{"compound": "amorphous Ga-Zn mixed oxide with a molar Ga-to-Zn ratio of 5:1", "system": "Ga atom (with a share of the trapped electrons; neighbours O at 1.86, 1.91 and 1.92 Å; nearest metal Ga at 2.49 Å; 1.53 Å from the defect) at an O vacancy (charge 0; the missing O was bonded to 3 Ga; nearest metals Ga at 1.5 Å, Ga at 1.5 Å, Ga at 2.4 Å, Ga at 2.9 Å and Ga at 3.3 Å)", "method": "r2SCAN ΔSCF", "remark": "not checked against measurements; a learned potential made the glass", "core-level Ga 2p binding-energy shift (relative to its element's mean in the defect-free film) [eV]": -0.94}